{"compound": "a-SiO2 terminated by OH at an areal density of 4.1 nm⁻²", "system": "band of the bend of OH bonded to Si (mixed with the antisymmetric Si-O stretch of OH bonded to Si; the 2nd highest in wavenumber of 3 such; one mode per cell) at the reacting site after the step (O)2Hf(NEtMe)2* + H2O → (O)2Hf(NEtMe)(OH)* + HNEtMe (earlier: Hf(NEtMe)4 binds at O-H and loses NEtMe as HNEtMe, then the grafted group loses NEtMe as HNEtMe to another O-H), cell area 1.5 nm²", "method": "r²SCAN+rVV10", "remark": "such values missed their lab check in r2SCAN+rVV10; one small patch, and a learned potential made the glass; the product may have lower forms", "ν̃_harm [cm^-1]": 943, "harmonic wavenumber ν̃ of the deuterated analogue (D instead of H) [cm^-1]": 746}